Computed values

[r2SCAN] SrAg3Ga3 in R-3m: plasma frequency = 3.93 eV, rms Fermi velocity = 6.86 ×10⁵ m/s, resistivity times mean free path = 23.8 ×10⁻¹⁶ Ω m², lowest plasma frequency = 3.78 eV, highest plasma frequency = 4.20 eV, resistivity times mean free path along best axis = 20.8 ×10⁻¹⁶ Ω m²
[r2SCAN+rVV10] Fr2TlYBr6 in Fm-3m: mean Bader basin volume (Fr) = 49.5 Å³, mean Bader basin volume (Tl) = 29.2 Å³, mean Bader basin volume (Y) = 14.4 Å³, mean Bader basin volume (Br) = 43.5 Å³